First-principles data

Ca6Ge2Se3S5 (Cm) | HSE06 | ΔHf: -1.76 eV per atom
defect chalcopyrite ZnGa2Se4 (I-4), temperature: 300, bands: hse06, carriers: holes, doping: 19 | strained cells' levels (r2SCAN, without spin-orbit coupling) | valence-band deformation potential: 1.7 eV
NaBe4P3 (P-3m1) | r2SCAN+rVV10 | ΔHf: -0.37 eV per atom
NiNb4Si (I422, #97) | r2SCAN | V/N: 16.0 A^3/atom
Sb2OF4 (Cm, #8) | HSE06 | calculated energy gap: 5.73 eV
Sc3LiC4 (Immm, #71) | r2SCAN | V/N: 11.7 A^3/atom
AlInBi2S5 (P3m1, #156) | optB86b-vdW | total magnetic moment per atom: 0.00 μ_B/atom
Hg2Zn2S3O12 (C2/c, #15) | r2SCAN | ΔHf: -1.33 eV per atom
ReScCaH6 (F-43m, #216) | PBEsol, Reuss's bound at 300 K | bulk modulus in the Reuss approximation at 300 K calculated with the PBEsol functional: 75 GPa
AuRhTh2 (Amm2, #38) | r2SCAN | V/N: 25.0 A^3/atom
Cd2HgMg2Li (Pmma, #51) | PBEsol | V/N: 19.6 A^3/atom
BaMgGeBi (I4/mmm, #139) | r2SCAN+rVV10 | total magnetic moment per atom: 0.00 μ_B/atom
Cs2K4HgS3 (R3m) | HSE06 | calculated min. direct gap: 1.88 eV
KCs2SbF6 (R3m, #160) | r2SCAN | ρ: 4.24 g cm⁻³ | energy relative to the most stable decomposition products: 58 meV per atom | cohesive energy Ec: 3.80 eV per atom
half-Heusler NiDySb | Boltzmann equation in r2SCAN | coherence fraction κC/(κP + κC) at 300 K from r2SCAN BTE calculations: 1 % | average κL (r2SCAN, 300 K): 9.32 W/m-K | r2SCAN Boltzmann-transport lattice thermal conductivity anisotropy (highest/lowest direction) at 300 K: 1.00 | κ_lat along the lowest-conductivity axis (T = 300 K, BTE, r²SCAN): 9.32 W/m-K | ⟨Γ/ω⟩ (phonon BTE, r2SCAN, 300 K): 1.0 %
Mn3BN (Cmcm, #63) | r2SCAN | V/N: 9.8 A^3/atom